r2SCAN run on ScNiSn intermetallic (P-62c) finished: bulk modulus K = 113 GPa
r2SCAN+rVV10 run on B1 La1 N2 (P-1) finished: shear modulus μ = 63 GPa, Young modulus = 163 GPa